Calculated properties

PBE run on fcc nickel finished: net magnetic moment = 0.6 μB per atom [lab value: saturation moment per atom = 0.616 μB (extrapolated to 0 K)]
r²SCAN run on tetragonal LaMnPO (P4/nmm, No. 129), at a pressure of 4 GPa finished: net magnetic moment = 0.0 μB per atom
HSE06 run on MgMnS2 (P-4m2) finished: net magnetic moment = 0.0 μB per atom
RPBE run on tetragonal Fe3Co2Pd (P4/mmm, No. 123) finished: net magnetic moment = 2.1 μB per atom
PBE run on Ni6CuAl (P4/mmm) finished: net magnetic moment = 0.3 μB per atom
PBE run on hexagonal ReSnS2Te2 (P-6m2, No. 187) finished: net magnetic moment = 0.0 μB per atom
vdW-DF2 run on orthorhombic MnCoPtNi (Pmmm, No. 47) finished: net magnetic moment = 1.6 μB per atom
LDA+U run on β-manganese dioxide (P4_2/mnm, No. 136), -1.5% (001) biaxial strain finished: net magnetic moment = 0.0 μB per atom
LAK run on MnPd2 (Pnma) finished: net magnetic moment = 0.0 μB per atom
PBE run on orthorhombic MnPtPdNi (Pmmm, No. 47) finished: net magnetic moment = 1.2 μB per atom
LDA run on tetragonal CsCeO2 (P4/mmm, No. 123), under uniaxial strain of +2% in the [001] direction, other dimensions fixed finished: net magnetic moment = 0.1 μB per atom
LDA (VWN) run on Mn (Im-3m) finished: net magnetic moment = 0.4 μB per atom
r²SCAN run on cubic titanium (Ti) (Im-3m, No. 229) finished: net magnetic moment = 1.4 μB per atom
PBE+U run on CdS2V2O10 (Fddd) finished: net magnetic moment = 0.3 μB per atom
r²SCAN run on KTl2MnF6 (P-1) finished: net magnetic moment = 0.4 μB per atom
PBE run on tetragonal HfZr2VN4 (P4mm, No. 99), +1% (001) biaxial strain finished: net magnetic moment = 0.2 μB per atom
LDA run on trigonal W2MoReSe8 (P3m1, No. 156) finished: net magnetic moment = 0.0 μB per atom
PBE run on monoclinic ordered Cd0.5Zn0.5MnTe2 (Cm, No. 8), -2% (001) biaxial strain finished: net magnetic moment = 1.2 μB per atom
r2SCAN+D3(BJ)-ATM run on ErPt2Si2 (I4/mmm) finished: net magnetic moment = 0.6 μB per atom
PBEsol run on tetragonal BaRu2Sb2S (P4/mmm, No. 123) finished: net magnetic moment = 0.2 μB per atom
PBEsol run on orthorhombic CoFe (Imma, No. 74), +0.8% (001) biaxial strain finished: net magnetic moment = 2.2 μB per atom [lab value: unstrained CoFe (CuZn type, Pm-3m): saturation moment per atom = 2.35 μB (0 K, ordered state)]
PBE+U run on Na2Fe2O3F2 (C2/m) finished: net magnetic moment = 0.0 μB per atom
r²SCAN run on CoNi (P2/m) finished: net magnetic moment = 1.3 μB per atom [lab value: Co0.5Ni0.5 (alloy, fcc, Fm-3m): saturation moment per atom = 1.173 μB (298 K)]
PBE run on orthorhombic ordered CeAlGe0.5Si0.5 (Imm2, No. 44), ε_[001] = +1%, uniaxial finished: net magnetic moment = 0.3 μB per atom